DFT-HSE06 gives V_O with added N near the a-SiO₂/a-InGaZnO₄ interface (model 2) (6.6 Å into the amorphous InGaZnO4 from interface 1) (remark: one site in one model) a M_tot (spin) for charge state +1 of 0.00 μ_B, a d(N–O), shortest bond of the N atom, q = +1 of 1.459 Å and an IAO charge of the N atom, charge state +1 of -0.52 e. HSE06 (relaxed in HSE06) predicts that interstitial O in a-InGaZnO₄ cooled at a rate of 3 K ps⁻¹ (at a site where it rests at charge 0 as a peroxide ion, with O bonded to Ga at 2.06 Å, In at 2.37 Å, In at 2.44 Å, and O bonded to Ga at 1.86 Å, In at 2.44 Å, Fermi level at the conduction band minimum, against ½O2) (remark: a learned potential made the glass; not checked against measurements, and a related check on crystals missed; one site in one model; includes a lasting rearrangement of the glass) has a ΔEf (charge 0) of 0.78 eV. DFT-r2SCAN predicts that tetragonal P42/nmc Hf₀.₅Zr₀.₅O₂ (clamped to the polar phase's (011) plane at -1% biaxial strain, in its own lowest orientation, one quasi-random Hf16Zr16O64 cell) (remark: not checked against measurements) has a smallest of the three pseudocubic lattice parameters of 5.064 Å, an intermediate pseudo-cubic cell parameter of 5.064 Å and a largest of the three pseudocubic cell lengths of 5.214 Å. HSE06-D3(BJ)//r2SCAN+rVV10 predicts that the etch step (*N)2SiF2 + HF(g) → (*N)SiF3 + *NH (HF breaking the Si-N back bond; once the site has reacted with 1 HF) on a-Si₃N₄ with coverages of 4.3 nm⁻² for F and 4.3 nm⁻² for NH (at the Si that starts bonded to F at 1.58, F at 1.58, N at 1.72 and N at 1.74 Å, whose 1.72 Å bond breaks, 1.16 nm² cell) (remark: one patch of a glass that a learned potential made; one site of one small amorphous model; the surface is metastable, as it has a lower form) has a calculated pre-reaction bandgap of the thin slab with surface states of 5.05 eV, a HOMO level of the slab before the etch step (E_vac = 0) of -6.97 eV, an E_LUMO (slab, before reaction, vs. vacuum) of -1.92 eV and a calculated electronic gap of the thin slab model at the TS geometry, counting surface states of 5.08 eV. rev-vdW-DF2 gives the elementary step AlH(CH₃)₂Cl* + ScCl₂* → AlH(CH₃)Cl* + Sc(CH₃)Cl₂* on Al/Sc-terminated Al₃Sc(111) (remark: this method puts whole depositions too far uphill) an energy change of the surface reaction, each species adsorbed on its own of -0.04 eV. rev-vdW-DF2 on r2SCAN+rVV10 geometries predicts that free-standing monolayer 1H-MoS₂ with a 21.8°, S-S-bonded 5-7 tilt boundary and one adsorbed Ni atom (remark: not checked against measurements; leaving the opening costs more) has a trans-sheet penetration energy barrier measured from the deepest adsorption or binding site of 1.27 eV. LAK on r2SCAN geometries predicts that an In atom (bonded to 5 O at 2.07 to 2.27 Å) (the lower in coupling of 2 such) in amorphous In-Zn-O with In:Zn = 5:1 (defect-free, quenched sample 2) (remark: such values missed their lab check, which had only other elements; a learned potential made the glass) has an indium-115 quadrupolar coupling C_Q of -111 MHz. PBEsol on rescaled r2SCAN geometries (VASP) gives substitutional B on the Si site at the (5,3) triple Shockley stacking fault on the (0001) plane in SiC (space group P6₃mc, hexagonal) (4H polytype, Zhdanov numbers counted towards the Si face, charge -1) (remark: not checked against measurements; uncertain by about 0.01 eV from the potential step across the fault) a segregation energy (on the site nearest the fault plane, negative if bound, from the bulk's hexagonal site, from the side of the polar fault on which the guest's energy is lower) of 0.115 eV and a segregation energy (on the lowest site near the fault, negative if bound, from the bulk's hexagonal site, from the side of the polar fault on which the guest's energy is lower) of 0.068 eV. DFT-PBEsol predicts that polar orthorhombic Hf₀.₅Zr₀.₅O₂ whose cation sites are 6.25% Gd and 3.12% Ce, with 1.56% of the O sites vacant to compensate (stress-free, one quasi-random Zr15Hf14Gd2CeO63 cell, single domain, axis 1 the long one and 3 along the polarization as counted from fluorite) (remark: not checked against measurements) has an elastic stiffness C44 of 78 GPa, an elastic stiffness C55 of 74 GPa and an elastic stiffness C66 of 106 GPa. DFT-r2SCAN gives m-HfO₂ (space group P21/c) with substitutional Y at 12.5% and Ge at 6.25% of cation sites plus charge-compensating vacancies at 3.12% of O sites (stress-free, one quasi-random Hf26Y4Ge2O62 cell) (remark: not checked against measurements) an energy above the polar orthorhombic phase (Pca2_1) of -33.8 meV per formula unit. optB88-vdW//rev-vdW-DF2 gives the reaction C2H5* → C2H4* + H* on Ir(111) (remark: the same calculation in rev-vdW-DF2 missed its lab check) an activation energy from the adsorbed reactant of 0.52 eV. RPBE//rev-vdW-DF2 predicts that Hf(NH₂)I₂(ads) → HfI₂(ads) + NH₂(ads) on mixed-terminated (Hf/N) HfN(100) has an activation energy from the adsorbed reactant of 1.07 eV.